At the r2SCAN level, CsIrTe2 in R-3m (+2.25% uniaxial strain along [0001]) shows a total energy per atom referenced to zero strain of 2.420 meV per atom and a σ (uniaxial, tension positive) of 1.107 GPa.
At the PBEsol+DMFT level, Rb2VF4 in I4/mmm shows a largest long-lived d-shell local moment in the paramagnetic state of 2.982 μB and a largest unscreened (instantaneous) d-shell local moment of 3.011 μB.
At the PBEsol level, NaRuF6 in R-3 (+1% biaxial strain in the (0001) plane, other dimensions held) (remark: doubtful: it relaxed to a cell whose proportions differ from the given one's by over 8%; without LO-TO splitting) shows a maximum zone-center phonon frequency (no LO-TO splitting) of 652 cm⁻¹.
According to HSE06, CuAgBr2 in P-4m2 has a D_calc of 5.088 g/cm³, a mean NN distance of 2.549 Å, an average bond length from Cu to its 4 closest atoms of 2.494 Å and an average bond length from Ag to its 4 closest atoms of 2.714 Å.
At the HSE06 level, BaAsF in Cmcm shows a bulk modulus of 46 GPa.
At the PBEsol level, Mg4ZnO5 in I4/m (+0.5% biaxial strain in the (100) plane) shows a calculated electronic band gap of 3.21 eV.
According to r²SCAN+D3(BJ), Sn2TiS2Se4 in P-3m1 has a formation energy per atom of -0.76 eV/atom.
According to LDA, ScCu2Ga3 in P6/mmm has a DOS within ~0.2 eV of EF of 0.307 states/eV per atom.
At the LDA level, KNa2CuO2 in I4/mmm shows a calculated lowest direct band-gap energy E_dir of 2.100 eV.
At the PBEsol level, LaOs2Al2B in P4/mmm shows a frequency of the lowest Γ-point optical mode (negative values denote imaginary frequencies) of 78.36 cm⁻¹, a ρph(300 K) in the ab plane of 37.36 μΩ-cm, a ρc (phonon-limited, 300 K) of 24.70 μΩ-cm, an electron-phonon coupling constant λ of 0.211 and an electronic mean free path ℓ at room temperature of 9.088 nm.
According to PBEsol, Zr2C in P4_2/mnm has an atomic volume of 16.7 Å3/atom.
At the r²SCAN+SOC level, Y2Ir2Cu in Immm (-1.5% uniaxial strain along [010]) shows a DOS within ~0.2 eV of EF of 0.624 states/eV per atom, a total energy per atom referenced to zero strain of 1.744 meV per atom and a σ (uniaxial, tension positive) of -1.917 GPa.